Calculated properties

substitutional N on an O site near the amorphous Al2O3/amorphous InGa3Zn2O8 interface (distance to interface 1 = 0.7 Å, in a-Al2O3, Al coordination number 3) was studied in HISS (remark: one site in one model; includes a wider rearrangement of the stack; not converged with the cell's size; its depth differs with its charge; the same calculation in HSE06 missed its lab check), where its Hubbard U of the defect level, U_eff, with q = +2 as the middle charge state equals 0.46 eV.
Within HISS, a Si vacancy near the SiO2/Si0.75Ge0.25(110) interface (Si0.75Ge0.25 strained to Si) (8.7 angstroms inside the Si0.75Ge0.25 from interface 1, at a site with 3 Ge and 1 Si bonds) (remark: one site in one model; not converged with the cell's size; the same calculation in HSE06 missed its lab check) is found to have a Hubbard U of the defect level, U_eff, with q = +1 as the middle charge state of 0.24 eV and a Hubbard U of the defect level, U_eff, with q = 0 as the middle charge state of 0.73 eV.
oxygen interstitial close to the amorphous Al2O3/amorphous InGaZnO4 interface (0.5 Å past interface 2 into the amorphous InGaZnO4, for q = +2 bound to 1 O + 1 Zn, for q = -2 bound to 1 Al + 2 In + 1 Zn) was studied in HISS (remark: one site in one model; not converged with the cell's size; its depth differs with its charge; the same calculation in HSE06 missed its lab check), where its Hubbard U of the defect level, U_eff, with q = 0 as the middle charge state equals 0.41 eV.